According to Stillinger-Weber (force field), Zn2Hg5Te7 (space group I-4m2) has a K_0 of 45 GPa. At the DFT-PBEsol level, TiTa4C2N3 (space group P3m1) shows a K_0 of 317 GPa. At the optB88-vdW level, SrBa2SiCl2 (space group Immm) shows a K_0 of 25 GPa. According to DFT-PBEsol, MoW2ZrSi8 (space group Pmmm) has a K_0 of 199 GPa.